{"compound": "MgCd2Zn5O8", "space_group": "Pm", "method": "r2SCAN", "average distance between Mg and its 4 nearest neighbours [angstrom]": 1.953, "average distance between Cd and its 4 nearest neighbours [angstrom]": 2.180}